gas-phase electron-impact dissociative ionization CFI3 + e⁻ → I⁺ + CFI2 + 2e⁻ by CCSD(T)//ωB97X-D3(BJ) -> thermochemical threshold at 0 K 12.04 eV
the gas-phase dissociative ionization e⁻ + Nb(O)H2 → NbH2⁺ (rearranged) + O + 2 e⁻ by PBE0-D3(BJ)//ωB97X-D3(BJ) (remark: not checked against measurements) -> thermochemical threshold at 0 K 14.61 eV
fragmentation of an isolated CO(OH)2 molecule into HOCO⁻ and OH upon electron attachment, parent molecule: carbonic acid by B2GP-PLYP-D3(BJ)//ωB97X-D3(BJ) (remark: not checked against measurements) -> thermochemical threshold at 0 K 3.31 eV
gas-phase electron-impact dissociative ionization AsOBr3 + e⁻ → Br⁺ + AsOBr2 + 2e⁻ by r2SCAN-D4//ωB97X-D3(BJ) (remark: not checked against measurements) -> thermochemical threshold at 0 K 13.96 eV
gas-phase electron-impact dissociative ionization e + FCN → CF⁺ + N + 2e, parent molecule: cyanogen fluoride by r2SCAN-D4//ωB97X-D3(BJ) -> thermochemical threshold at 0 K 16.58 eV
gas-phase dissociative ionization e⁻ + Al(iBu) → Al⁺ + iBu + 2 e⁻ by ωB97M-V//ωB97X-D3(BJ) (remark: not checked against measurements) -> thermochemical threshold at 0 K 8.52 eV
gas-phase dissociative electron attachment e⁻ + Si(NEtMe)(OMe)2 → Si(NEtMe)(OMe) + OCH3⁻ by r2SCAN-D4//ωB97X-D3(BJ) (remark: not checked against measurements) -> thermochemical threshold at 0 K 1.42 eV
dissociative electron attachment to gas-phase CHBr yielding H⁻ and CBr by r2SCAN-D4//ωB97X-D3(BJ) (remark: not checked against measurements; a ground state's spin is unsure) -> thermochemical threshold at 0 K 2.74 eV
gas-phase dissociative electron attachment e⁻ + SiMe(OH) → SiMe + OH⁻ by PBE0-D3(BJ)//ωB97X-D3(BJ) (remark: not checked against measurements) -> thermochemical threshold at 0 K 3.48 eV
the gas-phase dissociative ionization e⁻ + GeMe3(NH2) → GeMe2(NH2)⁺ + CH3 + 2 e⁻ by PBE0-D3(BJ)//ωB97X-D3(BJ) (remark: not checked against measurements) -> thermochemical threshold at 0 K 9.17 eV
gas-phase dissociative electron attachment e⁻ + InMe(tBu) → In(tBu)⁻ + CH3 by PBE0-D3(BJ)//ωB97X-D3(BJ) (remark: not checked against measurements) -> thermochemical threshold at 0 K 0.81 eV
gas-phase dissociative ionization e⁻ + Zn(SiMe3)2 → Zn(SiMe3) + SiMe3⁺ + 2 e⁻ by r2SCAN-D4//ωB97X-D3(BJ) (remark: not checked against measurements) -> thermochemical threshold at 0 K 8.81 eV
dipolar dissociation (DD) channel e⁻ + ZnF2 → F⁻ + [ZnF]⁺ + e⁻ (gas phase) by PBE0-D3(BJ)//ωB97X-D3(BJ) (remark: not checked against measurements) -> thermochemical threshold at 0 K 11.24 eV
gas-phase dissociative electron attachment e⁻ + Et2O → OEt⁻ + C2H5, parent molecule: diethyl ether by CCSD(T)//ωB97X-D3(BJ) (remark: not checked against measurements) -> thermochemical threshold at 0 K 1.96 eV
gas-phase electron-impact dissociative ionization CoOCl2 + e⁻ → Cl⁺ + CoOCl + 2e⁻ by r2SCAN-D4//ωB97X-D3(BJ) (remark: not checked against measurements; the double hybrid and the other functionals disagree) -> thermochemical threshold at 0 K 15.45 eV
vapor-phase ion-pair formation reaction [NbF5]2 + e⁻ → [NbF5]⁺ + [NbF5]⁻ + e⁻ by PBE0-D3(BJ)//ωB97X-D3(BJ) (remark: not checked against measurements) -> thermochemical threshold at 0 K 12.13 eV
gas-phase electron-impact dissociative ionization e + AsH2(OH) → AsH(OH)⁺ + H + 2e by PBE0-D3(BJ)//ωB97X-D3(BJ) (remark: not checked against measurements) -> thermochemical threshold at 0 K 11.22 eV
gas-phase dissociative ionization e⁻ + Zn(nPr) → Zn + nPr⁺ (rearranged) + 2 e⁻ by B2GP-PLYP-D3(BJ)//ωB97X-D3(BJ) (remark: not checked against measurements) -> thermochemical threshold at 0 K 7.66 eV
gas-phase dissociative ionization e⁻ + BH(NMe2) → B(NMe2) + H⁺ + 2 e⁻ by CCSD(T)//ωB97X-D3(BJ) (remark: not checked against measurements) -> thermochemical threshold at 0 K 16.51 eV
gas-phase dissociative ionization e⁻ + Rh(EtCp)(CO) → Rh(EtCp)⁺ + CO + 2 e⁻ by B2GP-PLYP-D3(BJ)//ωB97X-D3(BJ) (remark: not checked against measurements; a ground state's spin is unsure) -> thermochemical threshold at 0 K 8.55 eV
the gas-phase ion-pair formation e⁻ + MoEt → Mo⁺ + C2H5⁻ + e⁻ by r2SCAN-D4//ωB97X-D3(BJ) (remark: not checked against measurements) -> thermochemical threshold at 0 K 9.65 eV
gas-phase electron-impact dissociative ionization Ir(C2H4)(CO) + e⁻ → C2H4⁺ + Ir(CO) + 2e⁻ by ωB97M-V//ωB97X-D3(BJ) (remark: not checked against measurements) -> thermochemical threshold at 0 K 11.90 eV
gas-phase dissociative ionization e⁻ + iPrOH → (CH3)2COH⁺ + H + 2 e⁻, parent molecule: isopropanol by r2SCAN-D4//ωB97X-D3(BJ) -> thermochemical threshold at 0 K 9.91 eV
gas-phase dissociative ionization e⁻ + TiCpCl → TiCp⁺ + Cl + 2 e⁻ by CCSD(T)//ωB97X-D3(BJ) (remark: not checked against measurements) -> thermochemical threshold at 0 K 11.09 eV
reaction PtCl(CO)(g) + e⁻ → PtCl⁺(g) + CO(g) + 2e⁻ by PBE0-D3(BJ)//ωB97X-D3(BJ) (remark: not checked against measurements) -> thermochemical threshold at 0 K 12.31 eV
gas-phase dissociative ionization e⁻ + Ti(OtBu) → Ti⁺ + OtBu + 2 e⁻ by CCSD(T)//ωB97X-D3(BJ) (remark: not checked against measurements; a ground state's spin is unsure; spin-contaminated) -> thermochemical threshold at 0 K 11.31 eV
electron-induced dipolar dissociation of gaseous TeO2Cl2 into Cl⁻ and rearranged TeO2Cl⁺ by B2GP-PLYP-D3(BJ)//ωB97X-D3(BJ) (remark: not checked against measurements) -> thermochemical threshold at 0 K 8.02 eV
the gas-phase dissociative ionization e⁻ + AsOCl2 → AsCl2 + O⁺ + 2 e⁻ by ωB97M-V//ωB97X-D3(BJ) (remark: not checked against measurements) -> thermochemical threshold at 0 K 16.98 eV
gas-phase dissociative electron attachment e⁻ + As(iPr)Cl2 → As(iPr)Cl⁻ + Cl by PBE0-D3(BJ)//ωB97X-D3(BJ) (remark: not checked against measurements) -> thermochemical threshold at 0 K 2.11 eV
gas-phase dissociative electron attachment e⁻ + SiMe(SH) → SiMe⁻ + SH by ωB97M-V//ωB97X-D3(BJ) (remark: not checked against measurements) -> thermochemical threshold at 0 K 3.15 eV
dissociative electron capture by gaseous TeO2F to give TeO2⁻ and atomic fluorine by r2SCAN-D4//ωB97X-D3(BJ) (remark: not checked against measurements) -> thermochemical threshold at 0 K 0.36 eV
gas-phase dissociative ionization e⁻ + SnMe3(NHtBu) → SnMe2(NHtBu)⁺ + CH3 + 2 e⁻ by r2SCAN-D4//ωB97X-D3(BJ) (remark: not checked against measurements) -> thermochemical threshold at 0 K 8.55 eV